DFT results

According to r2SCAN+rVV10, a free-standing (100) slab of cubic (Fm-3m) HfO2 with 6 cation layers (double-sided H2O adsorption, 2 per side per 25 Å² cell) (remark: not checked against measurements; the film left that phase as it relaxed, and what it became depends on the search; sensitive to the arrangement of H) has an average metal–oxygen bond distance for O bonded to 2 cations on the side with the lower vacuum level of 2.01 Å, a mean Bader charge on O atoms coordinated by 2 cations on the lower-vacuum-level face of -1.26 e, an average metal–oxygen bond distance for O bonded to 3 cations on the side with the lower vacuum level of 2.12 Å, a mean Bader charge on O atoms coordinated by 3 cations on the lower-vacuum-level face of -1.33 e, a mean length of the bonds from μ_2-OH to cations on the lower-vacuum-level face of 2.19 Å and an average partial charge (Bader) on OH attached to 2 cations on the face where the vacuum level is lower of -0.70 e.